DFT results

Compound & Space group & System & Method & Result \\
\hline
B11 TiAu & P4/nmm & - & optB88-vdW & DOS within ~0.4 eV of E$_{F}$ 0.641 states/eV per atom \\
rhombohedral Sc$_{8}$C$_{3}$Se$_{3}$O & R-3m & P substituting for C, on 1 of 6 sublattice sites & r2SCAN+SOC & DOS within ~0.4 eV of E$_{F}$ 0.372 states/eV per atom \\
Hf4CN & Cmmm & Ta substituting for Hf (next to 2 C and 1 N), 1 in 16 & r2SCAN meta-GGA & DOS within ~0.4 eV of E$_{F}$ 0.406 states/eV per atom \\
Ru2Co3 & P3m1 & Pd substituting for Co (site 4 of 6), 16.7% Pd & BEEF-vdW & DOS within ~0.4 eV of E$_{F}$ 1.040 states/eV per atom; spin polarisation near the Fermi level -25.70 %; total magnetic moment per cell 7.818 μB; maximum local spin moment 1.801 μB \\
tetragonal CaPtPdGa$_{2}$ & P4/nmm & neutral Ga on the Ca site, 30-site supercell & HSE06 hybrid DFT & DOS within ~0.4 eV of E$_{F}$ 0.332 states/eV per atom \\
tetragonal Fe$_{2}$NiAl$_{3}$ & P4/mmm & Cd substituting for Al (next to 6 Al and 8 Fe), on 1 of 12 sublattice sites & PBEsol+SOC & DOS within ~0.4 eV of E$_{F}$ 0.827 states/eV per atom; total magnetic moment per cell 4.364 μB; maximum local spin moment 0.592 μB; maximum absolute local orbital moment 0.033 μB \\
YPtPdIn & P-3m1 & - & DFT (PBEsol) & DOS within ~0.4 eV of E$_{F}$ 0.522 states/eV per atom \\
tetragonal Sc$_{5}$Ni$_{2}$Bi & I4/mcm & neutral Sc interstitial, 32-site supercell & DFT (PBEsol) & DOS within ~0.4 eV of E$_{F}$ 1.091 states/eV per atom \\
hexagonal Ba$_{5}$Ga$_{2}$Al$_{3}$Sn & P-6m2 & - & r2SCAN meta-GGA & DOS within ~0.4 eV of E$_{F}$ 0.414 states/eV per atom \\
monoclinic zirconium disilicide (ZrSi$_{2}$) & C2/c & In substituting for Si (next to 4 Si and 4 Zr), on 1 of 20 sublattice sites & r2SCAN+rVV10+SOC & DOS within ~0.4 eV of E$_{F}$ 0.206 states/eV per atom \\
hexagonal BaZnGa & P-6m2 & neutral Ga vacancy, 24-site supercell & WC & DOS within ~0.4 eV of E$_{F}$ 0.746 states/eV per atom \\
rhombohedral InSb$_{3}$SeTe$_{5}$ & R3m & neutral Se on the Te site (site 4 of 5), 40-site supercell & rev-vdW-DF2 & DOS within ~0.4 eV of E$_{F}$ 0.169 states/eV per atom \\